Sn2PbGeSe2Te2 (space group Pm)
functional: TM
remark: doubtful: it includes the strain energy of another functional's geometry
ΔE_mix vs. P21/m SnGeSeTe and P21/m SnPbSeTe: 3.736 meV per atom